DFT results

Within hybrid DFT (HSE06), MgAgAs-type TiPtGe is found to have a computed maximum gap around the Fermi energy of 1.599 eV and a computed gap between the highest occupied and lowest unoccupied levels of 1.599 eV.

Within r2SCANh, Hg substituting for Ga (site 1 of 4) in In3Ga4AlSe8 in P3m1 (25% Hg) is found to have a computed maximum gap around the Fermi energy of 0.460 eV and a computed gap between the highest occupied and lowest unoccupied levels of 0.000 eV.

The (0 0 1) surface plane of orthorhombic NiGe in #62 (11.5 Å film) was studied in DFT-PBEsol, where its mean nearest-neighbour distance equals 2.331 Å, its film thickness (nucleus to nucleus) equals 10.19 Å and its shortest interatomic contact equals 2.318 Å.

Within DFT-PBE, a neutral copper interstitial defect (Cu_i) in WSeTe in #186 (24-atom cell, from the pure elements) (remark: doubtful: it includes the strain energy of another functional's geometry) is found to have a formation energy of 1.9 eV.